Simulation summary

Compound	Case	Method	Remark	Result
fluorinated α-Al2O3(0001), with 15.3 F per nm²	ligand transfer F* + TiCl4 → Cl* + TiFCl3, which hands Cl to a top Al atom (originally bonded to 3 O and 3 F), 1.37 nm² cell	r2SCAN+rVV10	-	Bader charge of the reacting F atom at the transition state -0.90 e; Bader charge of the reacting Ti atom at the transition state 2.09 e; Bader charge of the reacting Cl atom at the transition state -0.75 e
LaF3(0001)	ligand transfer F* + AlCl(CH3)2 → CH3* + AlFCl(CH3), which hands CH3 to a top La atom (originally bonded to 9 F), 1.33 nm² cell	r2SCAN+rVV10	-	Bader charge of the reacting F atom at the transition state -0.88 e; Bader charge of the reacting Al atom at the transition state 2.49 e; Bader charge of the reacting C atom at the transition state -0.49 e
Mo(110) + 8.0 F nm⁻² (terrace)	etch step *MoOF + *F → MoOF2(g) (the Mo is an adatom, and takes F from the terrace), 1.12 nm² cell	r2SCAN+rVV10	other bonds change too	Bader charge of the reacting F atom at the transition state -0.72 e
Nb(110) with 7.3 F per nm² on its terrace	etch step *NbOF + *F → NbOF2(g) (the Nb is an adatom, and takes F from the terrace), 1.23 nm² cell	r2SCAN+rVV10	-	Bader charge of the reacting F atom at the transition state -0.78 e